Computed values

PBEsol on HSE06 geometries predicts that the model's 5 Si atoms bonded to three Si and one O in the Si in a stack of Si(001) with an overlayer of SiO2 (remark: atoms' shifts narrowly missed their lab check; one small model of the interface; the frozen core made Si's shifts 12% too large in test molecules) has a mean initial-state Si 2p core-level shift (CLS), referenced to the average BE inside the Si of 0.38 eV, an initial-state Si 2p XPS shift (minimum, referenced to the average peak position inside the Si) of 0.08 eV and a maximum initial-state Si 2p CLS with respect to the Si-interior average of 0.70 eV.

PBEsol on HSE06 geometries predicts that the model's 14 Si atoms bonded to three C and one O in the 4H-SiC in a stack of 4H-SiC(11-20)/SiO2 interface structure (remark: atoms' shifts narrowly missed their lab check; one small model of the interface; the frozen core made Si's shifts 12% too large in test molecules) has a mean initial-state Si 2p binding-energy shift (relative to the mean line inside the 4H-SiC) of 0.14 eV, a lowest initial-state Si 2p binding-energy shift (relative to the mean line inside the 4H-SiC) of -0.13 eV and a highest initial-state Si 2p binding-energy shift (relative to the mean line inside the 4H-SiC) of 0.41 eV.